Simulation summary

The ligand transfer F* + BCl3 → Cl* + BFCl2, which hands Cl to a top Hf atom (originally bonded to 6 F; already with 1 Cl in place of as many F) on HfF<sub>4</sub>(100) surface (simulation cell with a 1.52 nm² cross-section parallel to the surface) was studied in rev-vdW-DF2//r2SCAN+rVV10 (remark: not checked against measurements), where its ΔE of the deepest bound state found vs. the separated reactants equals -0.51 eV and its E(separated products) − E(most strongly bound state found) equals 0.56 eV.

Within rev-vdW-DF2//r2SCAN+rVV10, the ligand transfer F* + AlCl(CH3)2 → CH3* + AlFCl(CH3), which hands CH3 to a top Al atom (originally bonded to 5 F) on α-AlF3(01-12) at its fivefold site (1.92 nm² cell) (remark: not checked against measurements) is found to have a ΔE of the deepest bound state found vs. the separated reactants of -1.84 eV and an E(separated products) − E(most strongly bound state found) of 2.64 eV.